Within HISS, C4TaZr4 (I4/m, tetragonal) is found to have a calculated energy gap of 0.00 eV.

Within r2SCAN, a Sr-for-Ba substitution (Sr_Ba) in AlBaCaPt (R3m, rhombohedral) (1 out of 7) is found to have a DOS within ~0.4 eV of E_F of 0.847 states/eV per atom.

A Ru-for-Nb substitution (Ru_Nb) in Mg2NbO6Sc (R3, rhombohedral) (1 out of 4) was studied in r2SCAN, where its M_tot per cell equals 3 μ_B.

Ge2O8SiTi (Pmmm, orthorhombic) was studied in r2SCAN, where its electron effective mass equals 0.96 m_0.

The neutral Cr vacancy (V_Cr) (14-fold site) in Cr5Mo4 (I4/mmm, tetragonal) (supercell size: 27 atoms, chemical potential limit: Mo-rich) was studied in PET-MAD-S 1.6 (machine-learned potential), where its formation energy E_f equals 2.62 eV.

Within r²SCAN+rVV10, In2Pd3S2 (R-3m, rhombohedral) is found to have a DOS within ~0.4 eV of E_F of 0.406 states/eV per atom.

Ag substituting for Cu (site 2 of 2) in Cu3TaSe2Te2 (Cmm2) (1 in 12) was studied in PBEsol, where its energy of substitution equals 0.20 eV.

Within r2SCAN, a Sn-for-C substitution (Sn_C) in CGe3Si4 (P3m1, trigonal) (1 out of 4) is found to have an energy of substitution of -2.60 eV.

Within r²SCAN+D3(BJ), a 2D sheet of S2SnZn (Cm, monoclinic) (2-layer-thick film) is found to have an electron effective mass of 0.40 m_0.

A Ba-for-Nb substitution (Ba_Nb) in ilmenite LiNbO3 (1 out of 8) was studied in SevenNet-l3i5+D3(BJ) (machine-learned potential), where its energy of substitution equals 6.82 eV.

Within r2SCAN, As2GaIn3Sb2 (Amm2, orthorhombic) is found to have a mean atomic volume of 31.9 Å^3/atom.

Within MACE-MPA-0 (machine-learned potential), the neutral Cd vacancy (V_Cd) in sodalite-type Al6Cd4O12S (46-atom supercell, referenced to the pure elements) is found to have a formation energy E_f of 3.09 eV.

A Ge-for-Pb substitution (Ge_Pb) in K2PbSeTe (P-1, triclinic) (1 out of 6) was studied in r²SCAN+rVV10, where its energy of substitution equals 0.49 eV.

Au3C4Nb8Sn (Imm2, orthorhombic) was studied in HSE06, where its calculated energy gap equals 0.00 eV.

Within r2SCAN, a neutral Ni-on-Co antisite (next to 4 Co, 2 Ir and 6 Ni) in IrCo6Ni5 (Cmmm) (36-atom cell) is found to have an average outward movement of the atoms coordinating the defect site of 0.003 angstrom and a largest host-atom relaxation distance of 0.021 angstrom.

Within vdW-DF2, the neutral Sn vacancy (V_Sn) (next to 12 Ag) in Ag11CuSbSn3 (Pmm2, orthorhombic) (32-atom host supercell) is found to have a DOS within ~0.4 eV of E_F of 0.294 states/eV per atom.